Calculated properties

HSE12s run on LaAuAl in Imm2, orthorhombic, (100) surface, 9.2 Å film finished: work function Φ = 3.45 eV